{"compound": "Ga4Al2As3Sb3", "space_group": "P3m1", "system": "biaxially strained by -1.5% in the (0001) plane", "method": "GGA-PBEsol", "average volume per atom [A^3/atom]": 25.2}